Task: estimate the HSE06 (relaxed in HSE06) result for the nitrogen-on-oxygen substitutional defect in amorphous indium-gallium-zinc oxide (In:Ga:Zn molar ratio of 2:1:3) (averaged across sites) (remark: a learned potential made the glass; not checked against measurements, and a related check on crystals missed; the sites that gave a value needn't be typical).
Answer: reaction energy ΔE for V_O (charge 0) + ½N$_{2}$ → filled site (charge -1) with E$_{F}$ at the conduction band minimum (negative if favourable) 0.81 eV and reaction energy ΔE for V_O (charge +2) + ½N$_{2}$ → filled site (charge -1) with E$_{F}$ at the conduction band minimum (negative if favourable) 0.99 eV